With AMSET without the carriers' screening of phonons (r2SCAN's bands fitted to HSE06's, with spin-orbit coupling), we obtain for ZnBa₂Sb₂ in No. 72 a share of polar phonons in the pure crystal's scattering of holes at 900 K of 97 %, a ratio of the best axis's peak power factor with holes at 900 K by AMSET to the worst axis's at that doping of 10.9, a peak power factor with holes at 900 K by AMSET along the best axis of 25.4 μW/(cm K²), a conductivity with 10¹⁹ holes per cm³ at 900 K by AMSET of 22 S/cm and a mobility with 10¹⁹ holes per cm³ at 900 K by AMSET of 12 cm²/(V s). With AMSET without the carriers' screening of phonons (r2SCAN's bands fitted to HSE06's, with spin-orbit coupling), we obtain for Ba₂GeAs₂ in No. 14 a share of polar phonons in the pure crystal's scattering of holes at 900 K of 95 %, a ratio of the best axis's peak power factor with holes at 900 K by AMSET to the worst axis's at that doping of 10.0, a peak power factor with holes at 900 K by AMSET along the best axis of 7.2 μW/(cm K²), a conductivity with 10¹⁹ holes per cm³ at 900 K by AMSET of 6 S/cm and a mobility with 10¹⁹ holes per cm³ at 900 K by AMSET of 4 cm²/(V s).